Simulation summary

We ran rev-vdW-DF2 on Hf(NH2)Br2* → HfBr2* + NH2* on Hf/N-terminated HfN(100) and found that its Hf-N distance in the transition state (breaking bond) is 3.16 Å, its magnitude of the transition state's imaginary frequency (rigid slab) is 201 cm-1, its net Bader charge on the adsorbate in the transition state is -0.83 e and its zero-point correction to the forward barrier is -0.03 eV.